| crystal | symmetry | system | theory | remark | result | observed |
|---|---|---|---|---|---|---|
| Ba4BiI5 | Immm, #71 | - | r2SCAN | doubtful: the differences between the cells may be largely numerical noise or rounding | hole effective mass m_h* harmonically averaged over directions 0.668 m₀ | - |
| In4Ga2Se5S | P3m1 | - | GLLB-SC | - | hole effective mass m_h* harmonically averaged over directions 0.329 m₀ | - |
| AgAuIn2Te4 | I-42m, #121 | - | TASK | doubtful: the gap is so narrow that the bands may be inverted | hole effective mass m_h* harmonically averaged over directions 0.095 m₀ | - |
| BeTe | F-43m | +2.4% uniaxial strain along [110], other dimensions held | WC | - | hole effective mass m_h* harmonically averaged over directions 0.285 m₀ | - |
| C11H12FIN4O3 | P1, #1 | - | TASK | - | hole effective mass m_h* harmonically averaged over directions 2.584 m₀ | - |
| C | C2/m | +0.5% uniaxial strain along [100] | SCC-DFTB (tight binding) | - | hole effective mass m_h* harmonically averaged over directions 0.715 m₀ | C (diamond, Fd-3m): hole mass = 1.1 m_e (single crystal, effective mass from Hall data, natural p-type, Hall measurements) |
| MgMoO4 (magnesium molybdate) | C2/c, #15 | - | HSE06 | doubtful | hole effective mass m_h* harmonically averaged over directions 1.441 m₀ | - |
| LiAgAlInS4 | I-4 | +1.5% shear strain between [001] and [100] | HSE06 | doubtful | hole effective mass m_h* harmonically averaged over directions 1.485 m₀ | - |
| Ge7Se6Te | C2/m, #12 | - | HSE06 | doubtful: the gap is so narrow that the bands may be inverted | hole effective mass m_h* harmonically averaged over directions 0.043 m₀ | - |
| GeSi7 | Cm | +1.6% biaxial strain in the (010) plane | GFN1-xTB (tight binding) | - | hole effective mass m_h* harmonically averaged over directions 0.289 m₀; strain-induced change in total energy 5.727 meV/atom; average in-plane normal stress (+ tensile, − compressive) 2.520 GPa | - |
| CsBaP | P4/nmm, #129 | - | LDA (VWN) | doubtful | hole effective mass m_h* harmonically averaged over directions 1.033 m₀ | - |
| YTaN2O | P4mm, #99 | - | LAK | doubtful | hole effective mass m_h* harmonically averaged over directions 1.229 m₀ | - |